| compound | symmetry | case | theory | remark | result |
|---|---|---|---|---|---|
| Al₇InN₈ | Cm | Pdᵢ defect, alloy with ordered site occupancies | r2SCAN with HSE06 band edges | a lower state may be missing; less sure for a partly filled d or f shell; a charge may not be stable; an unsure finite-size correction; the host's gap may be too narrow | (4+/3+) defect level above the top of the valence band 0.01 eV; (4+/3+) defect level below the bottom of the conduction band 4.52 eV |
| MgZnSe2 | P-4m2 | interstitial Ru, an ordered alloy | HSE06 hybrid DFT | a lower state may be missing; less sure for a partly filled d or f shell; the host's gap may be too narrow; this method missed its lab check | (2+/+) defect level above the top of the valence band 1.18 eV; (2+/+) defect level below the bottom of the conduction band 1.76 eV; (+/0) defect level above the top of the valence band 1.98 eV; (+/0) defect level below the bottom of the conduction band 0.96 eV |
| Zn₄SeS₃ | P4̄3m | Mnᵢ defect, alloy with ordered site occupancies | r2SCAN with HSE06 band edges | a lower state may be missing; less sure for a partly filled d or f shell; the host's gap may be too narrow | (2+/+) defect level above the top of the valence band 1.96 eV; (2+/+) defect level below the bottom of the conduction band 1.07 eV |
| Si_Ge in free-standing puckered monolayer GeS | - | - | r2SCAN+rVV10+SOC | one charge is never the lowest in HSE06 (negative U); an unsure charge correction; such values missed their lab check | (-/2-) defect level above the top of the valence band 2.32 eV; (-/2-) defect level below the bottom of the conduction band -0.36 eV; Fermi-level position of the -1/-2 charge-state transition, with the vacuum level as zero -3.02 eV |
| silicon carbodiimide nitride (Si₂CN₄) | Aea2 | La(C) defect | HSE06 hybrid DFT | less sure for a partly filled d or f shell; the host's gap may be too narrow; not checked against measurements | (0/-) defect level above the top of the valence band 2.47 eV; (0/-) defect level below the bottom of the conduction band 3.32 eV |
| HZO (HfZrO₄) | P1̄ | Pdᵢ defect, alloy with ordered site occupancies | DD-RSH-CAM | a lower state may be missing; less sure for a partly filled d or f shell; the carriers may be the host's own; a charge may not be stable; this method missed its lab check | (4+/3+) defect level above the top of the valence band 0.54 eV; (4+/3+) defect level below the bottom of the conduction band 5.99 eV |
| an extra Ag atom in amorphous SiBCN with 8% H | - | mean over cells' lowest sites | PBEsol on r2SCAN geometries | not checked against measurements; the glass is a bond-switching model; the guest binds to a flaw of the glass in some cells; a charge between them is left out, as it didn't stay on the guest | (+/-) defect level above the top of the valence band 1.03 eV |
| ZnMgO₂ | Pmc2₁ | Mo(Zn) defect, alloy with ordered site occupancies | HSE06 hybrid DFT | less sure for a partly filled d or f shell; the host's gap may be too narrow | (3+/2+) defect level above the top of the valence band 1.30 eV; (3+/2+) defect level below the bottom of the conduction band 2.57 eV |
| Hf_Mo with adjacent adsorbed H in monolayer 2H-MoSe₂ without substrate | - | - | HSE06 hybrid DFT | the same atoms are lower as another defect; such values missed their lab check | (0/-) defect level above the top of the valence band 0.73 eV; (0/-) defect level below the bottom of the conduction band 1.25 eV; Fermi-level position of the 0/-1 charge-state transition, with the vacuum level as zero -5.00 eV |
| boron nitride (BN) | F4̄3m | Mn(B) defect, spin-polarized, total moment 1 μB at charge state +1 and 2 μB at charge state 0, not the lowest-energy structure but a metastable one at charge state 0 | r2SCAN meta-GGA | a lower electronic state was found; this method missed its lab check | (+/0) defect level above the top of the valence band 2.07 eV; (+/0) defect level below the bottom of the conduction band 2.93 eV |
| YAG garnet | - | Cu(Y) defect | r2SCAN with HSE06 band edges | less sure for a partly filled d or f shell; the host's gap may be too narrow; this method missed its lab check | (0/-) defect level above the top of the valence band 1.67 eV; (0/-) defect level below the bottom of the conduction band 4.59 eV; (-/2-) defect level above the top of the valence band 4.07 eV; (-/2-) defect level below the bottom of the conduction band 2.18 eV |
| Ga7AlAs8 | F-43m | Cd on Ga's site, an ordered alloy, on the 24g site with 4 As neighbours at a mean 2.46 Å | r2SCAN with HSE06 band edges + a hydrogenic model with r2SCAN's band mass | spin-orbit coupling matters here, and is left out; this method missed its lab check | (0/-) defect level above the top of the valence band 0.04 eV; (0/-) defect level below the bottom of the conduction band 1.45 eV |
| Ge₄SeS₃ | P1̄ | Siᵢ defect, alloy with ordered site occupancies | r2SCAN+rVV10 with HSE06 band edges | a charge may not be stable; a lower state may be missing | (4+/2+) defect level above the top of the valence band 0.13 eV; (4+/2+) defect level below the bottom of the conduction band 1.49 eV |
| diamond (carbon) | - | (Al(C) + Cᵢ) complex, ground-state configuration in each charge state | DD-r2SCAN | the spin is unsure | (-/2-) defect level above the top of the valence band 4.17 eV; pressure derivative of the (-1/-2) level position above the valence-band maximum 0 meV/GPa; pressure coefficient of E_C − ε(-1/-2) 5 meV/GPa |
| an adatom of Nb on free-standing monolayer 2H-MoS2 | - | - | r2SCAN+rVV10 | such values missed their lab check | (2+/+) defect level above the top of the valence band -0.16 eV; (2+/+) defect level below the bottom of the conduction band 1.93 eV; Fermi-level position of the +2/+1 charge-state transition, with the vacuum level as zero -6.32 eV |
| 4H-silicon carbide | P6₃mc | (P(C) + P(Si)) complex, C_h–Si_k site pair, total magnetization 0 μ_B (q = +2) and 1 μ_B (q = +1) | DD-r2SCAN | one charge is never the lowest (negative U); the pair isn't bound at some charges | (2+/+) defect level above the top of the valence band 2.59 eV; (2+/+) defect level below the bottom of the conduction band 0.91 eV |